{"compound": "NbRhPtPd", "space_group": "I-4m2, No. 119", "system": "at the lattice parameters of NbRhPtCu", "method": "LDA", "density of states within about 0.2 eV of the Fermi level [states/eV per atom]": 0.643, "mean Fermi velocity [10⁵ m/s]": 3.769}
{"compound": "Nb3W5", "space_group": "Im-3m, No. 229", "method": "r2SCAN", "density of states within about 0.2 eV of the Fermi level [states/eV per atom]": 0.442}
{"compound": "BaAuGe2", "space_group": "R-3m, No. 166", "method": "PBEsol", "density of states within about 0.2 eV of the Fermi level [states/eV per atom]": 0.320, "mean Fermi velocity [10⁵ m/s]": 6.782, "shear modulus (Hill average) [GPa]": 24.90, "Young's modulus (Hill average) [GPa]": 65.87, "elastic constant C11 [GPa]": 115.2, "elastic constant C12 [GPa]": 51.29}
{"compound": "WVRh6", "space_group": "P-6m2", "method": "vdW-DF2", "density of states within about 0.2 eV of the Fermi level [states/eV per atom]": 0.713}
{"compound": "LaCu2Zn2", "space_group": "I4/mmm, No. 139", "system": "(110)-plane biaxial strain: +3%", "method": "BEEF-vdW", "density of states within about 0.2 eV of the Fermi level [states/eV per atom]": 0.649, "energy relative to the unstrained cell [meV/atom]": 5.697, "mean in-plane stress, positive in tension [GPa]": 1.764}
{"compound": "IrNiSn4", "space_group": "R-3m, No. 166", "method": "r2SCAN", "density of states within about 0.2 eV of the Fermi level [states/eV per atom]": 0.357}
{"compound": "Ti4AuSiN2", "space_group": "P-6m2, No. 187", "method": "PBEsol", "density of states within about 0.2 eV of the Fermi level [states/eV per atom]": 0.438, "shear modulus (Hill average) [GPa]": 94.19, "Young's modulus (Hill average) [GPa]": 243.4, "elastic constant C11 [GPa]": 298.2, "elastic constant C12 [GPa]": 125.9, "elastic constant C13 [GPa]": 143.8}
{"compound": "Ti3Co2Cu", "space_group": "P-3m1, No. 164", "method": "WC", "density of states within about 0.2 eV of the Fermi level [states/eV per atom]": 1.041, "spin polarisation near the Fermi level [%]": 25.14, "largest spin moment on one atom [μB]": 0.656}
{"compound": "Y2Ir2In", "space_group": "Immm", "system": "+3% biaxial strain in the (100) plane", "method": "MS-PBEl", "density of states within about 0.2 eV of the Fermi level [states/eV per atom]": 0.698, "energy relative to the unstrained cell [meV/atom]": 16.91, "mean in-plane stress, positive in tension [GPa]": 3.916}
{"compound": "Ta2V2CN", "space_group": "P3m1", "method": "r2SCAN", "density of states within about 0.2 eV of the Fermi level [states/eV per atom]": 0.432, "Drude plasma energy (mean over directions) [eV]": 4.291, "Drude plasma energy (in the basal plane) [eV]": 4.131, "Drude plasma energy (along c) [eV]": 4.593, "resistivity times mean free path, ρλ (mean over directions) [10⁻¹⁶ Ω m²]": 12.81, "resistivity times mean free path, ρλ (in the basal plane) [10⁻¹⁶ Ω m²]": 13.20}
{"compound": "TaAu", "space_group": "Cmme, No. 67", "system": "at a pressure of 10 GPa", "method": "PBEsol", "density of states within about 0.2 eV of the Fermi level [states/eV per atom]": 0.674, "mean Fermi velocity [10⁵ m/s]": 4.984}
{"compound": "TaTiW8", "space_group": "P-1, No. 2", "method": "r2SCAN+SOC", "density of states within about 0.2 eV of the Fermi level [states/eV per atom]": 0.445}